At the r²SCAN+rVV10 level, the (111) Pd₅Se₈ surface in F4̄3m, cubic shows a γ_surf of 0.58 J/m².
At the r²SCAN+rVV10 level, Bi₅In₄Ba₅ in P4nc, tetragonal shows a G of 14 GPa and an E of 36 GPa.